Calculated properties

## a-In–Ga–Zn–O with cation ratio In:Ga:Zn = 3:2:1, O atom (bonded to 1 In, 1 Ga and 1 Zn; 3.78 Å from the defect) at an O vacancy (charge 0; the missing O was bonded to 1 In, 1 Ga and 1 Zn; nearest metals Zn at 1.6 Å, Ga at 1.6 Å, In at 2.2 Å, Ga at 3.2 Å and Ga at 3.7 Å)
LAK on r2SCAN geometries results
remark: such values missed their lab check; a learned potential made the glass
¹⁷O NMR quadrupolar coupling parameter C_Q: 4.48 MHz

## amorphous gallium zinc oxide with an atomic Ga:Zn ratio of 1:2, O atom (bonded to 4 Zn; 3.25 Å from the defect) at interstitial H (charge +1; as a hydroxyl; nearest metals Zn at 2.2 Å, Ga at 2.5 Å, Zn at 2.5 Å, Zn at 2.9 Å and Ga at 3.0 Å)
LAK on r2SCAN geometries results
remark: such values missed their lab check; a learned potential made the glass
¹⁷O NMR quadrupolar coupling parameter C_Q: 2.96 MHz

## amorphous In-Ga-Zn oxide (In:Ga:Zn = 2:3:1), O atom (bonded to 1 In and 2 Ga; 3.08 Å from the defect) at an O vacancy holding one H (charge +1; as H on metal; the missing O was bonded to 1 In and 2 Ga; nearest metals Ga at 1.8 Å, In at 1.9 Å, Ga at 2.8 Å, Ga at 3.3 Å and Ga at 3.4 Å)
HSE06 on r2SCAN geometries results
remark: such values missed their lab check; a learned potential made the glass
¹⁷O NMR quadrupolar coupling parameter C_Q: 5.39 MHz

## a-In–Ga–Zn–O with cation ratio In:Ga:Zn = 2:1:3, O atom (bonded to 1 In, 1 Ga and 2 Zn; 3.45 Å from the defect) at an O vacancy (charge 0; the missing O was bonded to 2 In and 1 Zn; nearest metals In at 1.7 Å, In at 2.2 Å, Zn at 2.4 Å, In at 3.0 Å and In at 3.1 Å)
DFT-r2SCAN results
remark: such values missed their lab check; a learned potential made the glass
¹⁷O NMR quadrupolar coupling parameter C_Q: 2.46 MHz
asymmetry parameter of the nuclear quadrupole interaction: 0.71